Computed values

a free-standing (001) film of 6 cation layers cut from monoclinic (P21/c) ZrO2, 2×1 cell, bare, doped with 2 Lu for Zr and 1 O vacancy per 54 Å² cell, dopants in the second cation layer | r²SCAN+rVV10 (remark: not checked against measurements; includes a move of the O vacancy to the surface; the k-mesh can miss a band edge; 4f levels left out) | ionisation energy (face near the dopants) 6.68 eV | ionisation energy (far face) 8.11 eV | electron affinity (face near the dopants) 2.60 eV | electron affinity (far face) 4.02 eV | calculated band gap (counting any surface states) 4.1 eV
Si(110):H (1 H per top Si), etch step (*Si)Si(OH)3 + H2O(g) + NH3(g) → *SiH + NH3(g) + Si(OH)4(g) (H2O breaking the last Si-Si back bond, with NH3 as the proton's relay; once the site has reacted with 2 H2O), 1.25 nm² cell | RPBE//r²SCAN+rVV10 (remark: not checked against measurements) | co-adsorption energy of both molecules before reaction (negative if bound) -0.49 eV